1. Ag2InAlSe4 [I-4]: r2SCAN E_f -0.64 eV/atom
2. Zr2BS [R-3m]: r2SCAN net spin moment 0.00 μ_B/atom
3. BaMgCdAs2 [P4/nmm], carriers: both: HSE06 smallest HSE06 direct gap between the first and second conduction bands near the band edge (up to 5 eV) 0.06 eV, hole mass mh along the lowest-mass direction with the HSE06 hybrid functional 0.23 m₀, largest principal hole effective mass (HSE06) 1.23 m₀, assured HSE06 hole DOS effective mass 1.69 m₀, hole Fermi surface complexity factor (HSE06) 6.1, assured Nv*K* for holes (HSE06) 6.1
4. CuAl2Si2As5 [P1]: HSE06 computed smallest direct gap 1.89 eV